Calculated properties

compound, symmetry, system, functional, bulk modulus [GPa]
Zr2V4TaMoGe4, No. 107, -, GGA-PBEsol, 184
NaSrSbCl6, No. 149, with the lattice vectors of NaCaSbCl6, GGA-PBEsol, 24
K2CuAgHf2O6, Amm2, -, SevenNet-0 (machine-learned potential), 51
RuAs4, C2221, -, GGA-PBEsol, 123
LaIr3B, Pm-3m, -, PET-OMat-S (machine-learned potential), 201
Ga3AlSbAs3, No. 156, -, GGA-PBEsol, 64
Fe5Pt6Ni, Cmmm, -, PET-OMat-S (machine-learned potential), 194
Nb2Ti3Mo4, No. 164, -, GGA-PBEsol, 190